At the PBEsol level, B-substituted AlN in the zinc blende structure, with a B cation site fraction of 2.08% (fully relaxed, single Al47BN48 SQS) (remark: not checked against measurements) shows an energy relative to the wurtzite-type (B4) structure of 43.7 meV per formula unit.
At the HSE06 on r2SCAN+rVV10 geometries level, Y-substituted Ga0.75Sc0.25N in the zinc blende structure, with an Y cation site fraction of 12.5% (fully relaxed, single Ga30Sc12Y6N48 SQS) (remark: not checked against measurements) shows an energy relative to the wurtzite-type (B4) structure of 81.6 meV per formula unit.
According to LDA, cubic rocksalt (B1) AlN with magnesium and titanium substituting 25% and 25% of the cations, respectively (fully relaxed, single Al24Mg12Ti12N48 SQS) (remark: the same calculation in r2SCAN+rVV10 missed its lab check) has an energy relative to the wurtzite-type (B4) structure of -83.7 meV per formula unit.
According to r2SCAN+rVV10, zinc blende GaN with Zn on 33.3% of the cation sites and Nb on 16.7% of the cation sites (stress-free, one quasi-random Ga24Zn16Nb8N48 cell) (remark: not checked against measurements) has an energy relative to the wurtzite-type (B4) structure of 31.3 meV per formula unit.
At the PBEsol level, zinc blende ZnO with Be on 8.33% of the cation sites (stress-free, one quasi-random Zn44Be4O48 cell) (remark: not checked against measurements) shows an energy relative to the wurtzite-type (B4) structure of 12.3 meV per formula unit.
According to HSE06 on r2SCAN+rVV10 geometries, In-doped layered hexagonal Al0.75Sc0.25N (12.5% of cation sites, layers held flat) (fully relaxed, single Al30Sc12In6N48 SQS) (remark: not checked against measurements) has an energy relative to the wurtzite-type (B4) structure of 157.6 meV per formula unit.
According to r2SCAN+rVV10, Mg-doped rocksalt ZnO with 75% of the cation sites substituted (fully relaxed, single Mg36Zn12O48 SQS) (remark: this method missed its lab check) has an energy relative to the wurtzite-type (B4) structure of -159.2 meV per formula unit.
At the HSE06 on r2SCAN+rVV10 geometries level, Sc-doped layered hexagonal GaN (12.5% of cation sites, layers held flat) (fully relaxed, single Ga42Sc6N48 SQS) (remark: not checked against measurements) shows an energy relative to the wurtzite-type (B4) structure of 378.0 meV per formula unit.
According to HSE06 on r2SCAN+rVV10 geometries, zinc blende AlN with Ca on 16.7% of the cation sites and V on 8.33% of the cation sites (stress-free, one quasi-random Al36Ca8V4N48 cell) (remark: not checked against measurements; a structure has almost no gap, so the k-mesh may be too coarse) has an energy relative to the wurtzite-type (B4) structure of 116.2 meV per formula unit.
At the PBEsol level, Ga-doped layered hexagonal Al0.83Sc0.17N (50% of cation sites, layers held flat) (fully relaxed, single Ga24Al16Sc8N48 SQS) (remark: not checked against measurements) shows an energy relative to the wurtzite-type (B4) structure of 255.6 meV per formula unit.
According to r2SCAN, B-substituted GaN in the zinc blende structure, with a B cation site fraction of 2.08% (fully relaxed, single Ga47BN48 SQS) (remark: not checked against measurements) has an energy relative to the wurtzite-type (B4) structure of 12.4 meV per formula unit.
At the r2SCAN level, rock salt AlN with Sc on 29.2% of the cation sites (stress-free, one quasi-random Al34Sc14N48 cell) (remark: the same calculation in r2SCAN+rVV10 missed its lab check) shows an energy relative to the wurtzite-type (B4) structure of 172.8 meV per formula unit.
According to HSE06 on r2SCAN+rVV10 geometries, rock salt AlN with Hf on 6.25% of the cation sites and compensating vacancies on 2.08% of the cation sites (stress-free, one quasi-random Al44Hf3N48 cell) (remark: the same calculation in r2SCAN+rVV10 missed its lab check) has an energy relative to the wurtzite-type (B4) structure of 233.6 meV per formula unit.
According to r2SCAN, B-doped rocksalt AlN with 16.7% of the cation sites substituted (fully relaxed, single Al40B8N48 SQS) (remark: the same calculation in r2SCAN+rVV10 missed its lab check) has an energy relative to the wurtzite-type (B4) structure of 418.9 meV per formula unit.
According to r2SCAN+rVV10, layered hexagonal (held flat) Al0.83Sc0.17N with compensating vacancies on 2.08% of the cation sites and compensating vacancies on 2.08% of the N sites (fully relaxed, single Al39Sc8N47 SQS) (remark: not checked against measurements) has an energy relative to the wurtzite-type (B4) structure of 114.0 meV per formula unit.
At the HSE06 on r2SCAN+rVV10 geometries level, rock salt GaN with compensating vacancies on 4.17% of the cation sites and compensating vacancies on 4.17% of the N sites (unstrained Ga46N46 supercell) (remark: the same calculation in r2SCAN+rVV10 missed its lab check) shows an energy relative to the wurtzite-type (B4) structure of 766.0 meV per formula unit.